Ti3WN4 (Pm-3m) by DFT-r2SCAN => electrons per atom (filled shells, Ti 3d) 2.5, band centre from the Fermi level (filled shells, Ti 3d) -4.04 eV, electrons per atom (filled shells, W 5d) 4.2, band centre from the Fermi level (filled shells, W 5d) -4.82 eV, electrons per atom (filled shells, N 2p) 4.2, band centre from the Fermi level (filled shells, N 2p) -6.15 eV